First-principles data

| compound | space group | method | result |
|---|---|---|---|
| Ni15Al4Si | P4/mmm | r²SCAN | number of electrons in occupied 3d states per Ni atom 8.9; centroid of the occupied Ni 3d PDOS (EF = 0) -2.10 eV; number of electrons in occupied 3p states per Al atom 2.4; centroid of the occupied Al 3p PDOS (EF = 0) -4.38 eV; number of electrons in occupied 3p states per Si atom 3.0; centroid of the occupied Si 3p PDOS (EF = 0) -5.12 eV |
| Sc2AgSi3 | Fmmm | r²SCAN | number of electrons in occupied 3d states per Sc atom 2.0; centroid of the occupied Sc 3d PDOS (EF = 0) -2.18 eV; number of electrons in occupied 4d states per Ag atom 9.7; centroid of the occupied Ag 4d PDOS (EF = 0) -6.54 eV; number of electrons in occupied 3p states per Si atom 3.2; centroid of the occupied Si 3p PDOS (EF = 0) -4.12 eV |
| La3CBr5 | P-1 | r2SCAN+rVV10 | number of electrons in occupied 5d states per La atom 1.8; barycentre of the filled part of the La 5d band referenced to the valence band edge Ev -3.80 eV; number of electrons in occupied 4f states per La atom 0.2; barycentre of the filled part of the La 4f band referenced to the valence band edge Ev -3.55 eV; number of electrons in occupied 2p states per C atom 3.0; barycentre of the filled part of the C 2p band referenced to the valence band edge Ev -3.93 eV |
| C9H4BrN3S2 | P21/c | r2SCAN+rVV10 | number of electrons in occupied 2p states per C atom 2.6; barycentre of the filled part of the C 2p band referenced to the valence band edge Ev -5.28 eV; number of electrons in occupied 1s states per H atom 0.7; barycentre of the filled part of the H 1s band referenced to the valence band edge Ev -6.38 eV; number of electrons in occupied 2p states per N atom 3.5; barycentre of the filled part of the N 2p band referenced to the valence band edge Ev -4.11 eV |
| RaGa(BO3)F2 | P63/m | r²SCAN | number of electrons in occupied 2p states per O atom 5.0; barycentre of the filled part of the O 2p band referenced to the valence band edge Ev -2.09 eV; number of electrons in occupied 2p states per F atom 5.7; barycentre of the filled part of the F 2p band referenced to the valence band edge Ev -2.38 eV |
| C7H10Cl3NO4 | P31 | r2SCAN+rVV10 | number of electrons in occupied 2p states per C atom 2.5; barycentre of the filled part of the C 2p band referenced to the valence band edge Ev -4.66 eV; number of electrons in occupied 1s states per H atom 0.6; barycentre of the filled part of the H 1s band referenced to the valence band edge Ev -5.12 eV; number of electrons in occupied 2p states per O atom 4.7; barycentre of the filled part of the O 2p band referenced to the valence band edge Ev -2.83 eV |
| C10H10BrNS | P-1 | r2SCAN+rVV10 | number of electrons in occupied 2p states per C atom 2.8; barycentre of the filled part of the C 2p band referenced to the valence band edge Ev -5.09 eV; number of electrons in occupied 1s states per H atom 0.7; barycentre of the filled part of the H 1s band referenced to the valence band edge Ev -5.93 eV; number of electrons in occupied 2p states per N atom 2.9; barycentre of the filled part of the N 2p band referenced to the valence band edge Ev -6.71 eV |
| ScCo2RhC | P4/mmm | r²SCAN | number of electrons in occupied 2p states per C atom 3.5; centroid of the occupied C 2p PDOS (EF = 0) -5.58 eV |
| NdCoSb2 | P4/nmm | r²SCAN | number of electrons in occupied 5d states per Nd atom 2.3; centroid of the occupied Nd 5d PDOS (EF = 0) -2.62 eV; number of electrons in occupied 3d states per Co atom 7.9; centroid of the occupied Co 3d PDOS (EF = 0) -1.97 eV; number of electrons in occupied 5s states per Sb atom 1.6; centroid of the occupied Sb 5s PDOS (EF = 0) -9.70 eV |
| HfTi4S8 | R-3m | r²SCAN | number of electrons in occupied 5d states per Hf atom 2.9; number of electrons in occupied 3d states per Ti atom 2.7; centroid of the occupied Ti 3d PDOS (EF = 0) -3.32 eV; number of electrons in occupied 3p states per S atom 4.6; centroid of the occupied S 3p PDOS (EF = 0) -4.17 eV |
| LaIn8 | I4/mmm | r²SCAN | number of electrons in occupied 5p states per In atom 1.8; centroid of the occupied In 5p PDOS (EF = 0) -3.45 eV |
| PdBiSb | F-43m | r2SCAN+rVV10 | number of electrons in occupied 4d states per Pd atom 9.3; centroid of the occupied Pd 4d PDOS (EF = 0) -3.57 eV; number of electrons in occupied 6s states per Bi atom 1.9; centroid of the occupied Bi 6s PDOS (EF = 0) -11.01 eV; number of electrons in occupied 6p states per Bi atom 2.9; centroid of the occupied Bi 6p PDOS (EF = 0) -3.69 eV |